DFT results

O vacancy with added F near the amorphous SiO2/amorphous InGaZnO4 interface, 0.8 Å into the a-InGaZnO4 from interface 1 / r2SCAN (remark: one site in one model; a lower structure may be missing; not checked against measurements) / E_bind (> 0 if bound) relative to interstitial F 3.8 Å into amorphous SiO2, E_F at mid-gap (a-InGaZnO4): 2.88 eV / F binding energy relative to interstitial F 3.8 Å into a-SiO2, positive if bound, E_F at the CBM of a-InGaZnO4: 2.88 eV